Simulation summary

MgPd2Ag3 (space group P6/mmm) by WC => density of states N(E) averaged over approximately E_F ± 0.2 eV 0.300 states/eV per atom
BaCu2Al (space group R-3m) by r2SCAN+D3(BJ) => density of states N(E) averaged over approximately E_F ± 0.2 eV 0.480 states/eV per atom, mean Fermi velocity ⟨v_F⟩ 6.019 10⁵ m/s
NiCu3In2 (space group P-3m1), under biaxial strain of +2.4% in the (10-10) plane, other dimensions fixed by GGA-PBEsol => density of states N(E) averaged over approximately E_F ± 0.2 eV 0.313 states/eV per atom, strain energy 13.74 meV atom⁻¹, average of the two in-plane principal stresses (tension taken as positive) 6.152 GPa
W2NiAl3 (space group R-3m) by rev-vdW-DF2 => density of states N(E) averaged over approximately E_F ± 0.2 eV 0.420 states/eV per atom
IrPt (space group Pm-3m) by vdW-DF2 => density of states N(E) averaged over approximately E_F ± 0.2 eV 1.739 states/eV per atom, mean Fermi velocity ⟨v_F⟩ 3.294 10⁵ m/s
TiRuAl2 (space group P4/mmm) by DFT-LDA => density of states N(E) averaged over approximately E_F ± 0.2 eV 0.912 states/eV per atom, mean Fermi velocity ⟨v_F⟩ 3.177 10⁵ m/s
TaCoGe (space group P4/nmm) by HSE => density of states N(E) averaged over approximately E_F ± 0.2 eV 0.247 states/eV per atom
LaYBi2 (space group R-3m) by HSE => density of states N(E) averaged over approximately E_F ± 0.2 eV 0.098 states/eV per atom, Voigt–Reuss–Hill shear modulus 32.01 GPa, Young's modulus (Voigt–Reuss–Hill average) 80.35 GPa, elastic modulus C11 95.53 GPa, elastic modulus C12 28.55 GPa, elastic modulus C13 40.23 GPa
LaAgGa2Al (space group I-4m2) by BEEF-vdW => density of states N(E) averaged over approximately E_F ± 0.2 eV 0.272 states/eV per atom
Sn3TaC (space group Pm-3m) by r²SCAN => density of states N(E) averaged over approximately E_F ± 0.2 eV 0.725 states/eV per atom
TiCu2 (space group Fd-3m) by GGA-PBEsol => density of states N(E) averaged over approximately E_F ± 0.2 eV 1.219 states/eV per atom, spin polarisation near the Fermi level 40.71 %, Voigt–Reuss–Hill shear modulus 60.35 GPa, Young's modulus (Voigt–Reuss–Hill average) 159.5 GPa, isotropically averaged Drude plasma energy 3.550 eV, ρ_0λ averaged over transport directions 11.94 10⁻¹⁶ Ω m²
ScCu2Sn3 (space group P6/mmm) by HSE => density of states N(E) averaged over approximately E_F ± 0.2 eV 0.444 states/eV per atom, elastic modulus C11 66.83 GPa, elastic modulus C12 77.72 GPa, elastic modulus C13 45.58 GPa, elastic modulus C33 132.2 GPa, elastic modulus C44 -20.29 GPa
GdAgGa2Al (space group I-4m2) by PBEsol+SOC => density of states N(E) averaged over approximately E_F ± 0.2 eV 0.397 states/eV per atom, maximum site-projected spin moment 6.757 μB, maximum on-site orbital magnetic moment (absolute value) 0.091 μB
HfNbFe (space group Imma), on the lattice of TaNbFe by AM05 => density of states N(E) averaged over approximately E_F ± 0.2 eV 0.820 states/eV per atom
Zr2PdSi2 (space group P4/mbm) by HSE => density of states N(E) averaged over approximately E_F ± 0.2 eV 0.295 states/eV per atom
NiAuIn4 (space group P4/mmm) by r2SCAN+rVV10 => density of states N(E) averaged over approximately E_F ± 0.2 eV 0.344 states/eV per atom
Ca122 (space group P-3m1) by rev-vdW-DF2 (remark: not the ground state) => density of states N(E) averaged over approximately E_F ± 0.2 eV 0.750 states/eV per atom, spin polarisation near the Fermi level -35.63 %, maximum site-projected spin moment 2.418 μB; vs observed: CaFe2As2 (orthorhombic): ordered moment 0.8 μB (for Fe, antiferromagnetic low-temperature phase)
La6LuScO2 (space group Fm-3m), biaxially strained by +1% in the (001) plane by r²SCAN => density of states N(E) averaged over approximately E_F ± 0.2 eV 0.840 states/eV per atom, strain energy 1.546 meV atom⁻¹, average of the two in-plane principal stresses (tension taken as positive) 0.889 GPa
IrCoAl2 (space group Fm-3m) by HSE => density of states N(E) averaged over approximately E_F ± 0.2 eV 0.235 states/eV per atom, mean Fermi velocity ⟨v_F⟩ 4.194 10⁵ m/s
PtCd3 (space group Pmmm) by HISS => density of states N(E) averaged over approximately E_F ± 0.2 eV 0.243 states/eV per atom, mean Fermi velocity ⟨v_F⟩ 13.10 10⁵ m/s
Cu2CdSnSTe3 (space group Cm), P = 1.5 GPa by DFT-LDA => density of states N(E) averaged over approximately E_F ± 0.2 eV 0.061 states/eV per atom
Al2B (space group P6_3/mmc), lattice fixed to that of Al2C by rVV10 => density of states N(E) averaged over approximately E_F ± 0.2 eV 0.327 states/eV per atom
Al5Ga (space group Cmmm) by SG4 => density of states N(E) averaged over approximately E_F ± 0.2 eV 0.414 states/eV per atom
Hf2CoPtGe2 (space group P3m1) by r²SCAN => density of states N(E) averaged over approximately E_F ± 0.2 eV 0.445 states/eV per atom, isotropically averaged Drude plasma energy 2.664 eV, bare in-plane plasma frequency ω_p,ab 2.976 eV, intraband plasma energy for polarisation parallel to the c axis 1.890 eV, ρ_0λ averaged over transport directions 24.90 10⁻¹⁶ Ω m², resistivity–mean free path product in the basal plane 20.43 10⁻¹⁶ Ω m²